First-principles data

HSE gives LaPd2ZnHg (space group F222) an atomic volume of 21.1 A^3/atom.

HISS gives monoclinic HfZr4In (space group P2/m) an atomic volume of 22.8 A^3/atom.

PET-OMat-S (machine-learned potential) gives tetragonal Mo10B4AsP (space group I422) an atomic volume of 12.7 A^3/atom.

GGA-PBEsol gives triclinic Bi3Sb2Se2 (space group P-1) an atomic volume of 31.1 A^3/atom.

r²SCAN gives hexagonal Ti3Sn an atomic volume of 17.9 A^3/atom.

rev-vdW-DF2 predicts that monoclinic InSb2Te4 (space group C2/m) has an atomic volume of 31.8 A^3/atom.

SevenNet-0 (machine-learned potential) gives rhombohedral LaY3HfZr3O14 (space group R-3m) an atomic volume of 13.8 A^3/atom.

GGA-PBEsol gives orthorhombic Mg3Hf2TiPd6 (space group Cmmm) an atomic volume of 16.6 A^3/atom.